First-principles data

According to PBEsol ΔSCF on r2SCAN+rVV10 geometries, a surface Cu atom (bonded to 9 Cu, and to Br of the adsorbate; level with the adsorbate-free surface's top heavy atom; one of 3 alike) beside reacted SiH2Br2 (split into BrH2Si (on Cu) and Br (on Cu)) on uncovered (111) face of copper (adsorbate coverage of 1.14 per nm²) (remark: its lab check passed, but had no case like this; other products may be lower) has a Cu 2p3/2 core-level binding energy relative to E$_F$ (calibrated against one experimental peak) of 932.60 eV and a ΔBE(Cu 2p3/2) vs. the substrate peak of -0.21 eV.